CrSI (Pmmn) was studied in r²SCAN+rVV10, where its J<sub>s</sub> equals 0.46 T. Within r²SCAN, the V-Ag-Al compound VAgAl (P4/nmm) is found to have an interband imaginary permittivity ε″ at 0.5 eV of 19, an interband imaginary permittivity ε″ at 0.75 eV of 17, an interband imaginary permittivity ε″ at 1 eV of 26, an interband imaginary permittivity ε″ at 1.25 eV of 31, an interband imaginary permittivity ε″ at 1.5 eV of 23 and an interband imaginary permittivity ε″ at 2 eV of 23. CoMnP<sub>4</sub>O<sub>12</sub> (C2/c) was studied in r²SCAN+U shifted to the HSE06 gap, where its photon energy at which the direct absorption coefficient reaches 1 μm⁻¹ equals 5.89 eV, its theoretical E<sub>onset</sub> − E<sub>g</sub> equals 1.06 eV, its photon energy at which the direct absorption coefficient reaches 10 μm⁻¹ equals 8.23 eV, its direct contribution to the absorption coefficient at 589 nm equals 0.00 per μm and its photovoltaic efficiency limit of a 0.5 μm film from direct optical transitions equals 0.0 %. Tl<sub>3</sub>YNp<sub>2</sub>Se<sub>6</sub> (thallium yttrium neptunium selenide) (C2/m) was studied in r²SCAN+rVV10, where its electric field gradient V<sub>zz</sub> at Y equals 0.88 ×10²¹ V/m² and its quadrupole asymmetry parameter for yttrium equals 0.35. Y<sub>3</sub>Zr<sub>3</sub>TaN<sub>8</sub> (yttrium zirconium tantalum nitride) (R-3m) was studied in r²SCAN, where its Y 4d contribution to N(E<sub>F</sub>) in states per eV per Y atom equals 0.24, its Zr 4d contribution to N(E<sub>F</sub>) in states per eV per Zr atom equals 0.35, its Ta 5d contribution to N(E<sub>F</sub>) in states per eV per Ta atom equals 0.13 and its N 2p contribution to N(E<sub>F</sub>) in states per eV per N atom equals 0.057. Within r²SCAN, monoclinic Y₄PtPSe₂ (P2/m) is found to have a maximum ρλ over the transport axes of 32.2 ×10⁻¹⁶ Ω m². Within r²SCAN, C<sub>9</sub>H<sub>12</sub>N<sub>4</sub>S<sub>2</sub> (Fdd2) is found to have a band gap E<sub>g</sub> neglecting spin-orbit coupling (r2SCAN) of 3.43 eV. vacancy-ordered double perovskite K2PdCl6 (Fm-3m) was studied in r²SCAN shifted to the HSE06 gap, where its direct contribution to the absorption coefficient at 589 nm equals 0.00 per μm and its photovoltaic efficiency limit of a 0.5 μm film from direct optical transitions equals 6.2 %. Within r²SCAN+rVV10, C<sub>2</sub>H<sub>7</sub>O<sub>8</sub>PSr (P2<sub>1</sub>/c) is found to have a number of electrons in occupied 1s states per H atom of 0.4, a H 1s-band center vs. VBM (occupied states) of -6.41 eV, a number of electrons in occupied 2p states per C atom of 2.2, a C 2p-band center vs. VBM (occupied states) of -5.08 eV, a number of electrons in occupied 3p states per P atom of 1.3 and a P 3p-band center vs. VBM (occupied states) of -4.90 eV. Within r²SCAN, the Hf-Ta-Ag compound Hf<sub>2</sub>TaAg (P4/mmm) is found to have an ε′(633 nm) of -8.2 and an ε″(633 nm) of 30. the Ba-Ca-Ga compound BaCaGa<sub>3</sub> (Cmcm) was studied in r²SCAN, where its number of electrons in occupied 5p states per Ba atom equals 6.0, its band center ε_5p − E<sub>F</sub> of occupied Ba states equals -13.42 eV, its number of electrons in occupied 4s states per Ga atom equals 1.2, its band center ε_4s − E<sub>F</sub> of occupied Ga states equals -6.08 eV, its number of electrons in occupied 4p states per Ga atom equals 2.7 and its band center ε_4p − E<sub>F</sub> of occupied Ga states equals -1.84 eV. the Hf-Pd-Cu compound Hf<sub>2</sub>Pd<sub>3</sub>Cu<sub>2</sub> (C2/m) was studied in r²SCAN, where its plasma energy ħω_p equals 3.74 eV, its rms band velocity at the Fermi level equals 4.87 ×10⁵ m/s, its resistivity–mean free path product (ρλ) equals 18.3 ×10⁻¹⁶ Ω m², its minimum unscreened plasma frequency equals 3.00 eV, its largest principal value of ω<sub>p</sub> equals 4.29 eV and its best-axis ρλ equals 13.8 ×10⁻¹⁶ Ω m².